non-defective Hf-O bond near the HfSiO₄-on-Si(001) interface, 1.4 Å into the amorphous HfSiO4 from interface 1, the upper (001) face of Si against HfSiO4, total charge 0, reaction: Hf-O + H2 → Hf-H + H-O by HSE06 + transition-state theory with a kT/h prefactor (remark: one path at one site in one model; not checked against measurements) => base-10 logarithm of the zero-point-corrected forward rate in s⁻¹ at 125 °C -19.8, base-10 logarithm of the zero-point-corrected forward rate in s⁻¹ at 400 °C -6.2, log10 k_−1 (k_−1 in s⁻¹, reverse step, ZPE-corrected) at 125 °C 10.2, log10 k_−1 (k_−1 in s⁻¹, reverse step, ZPE-corrected) at 400 °C 11.6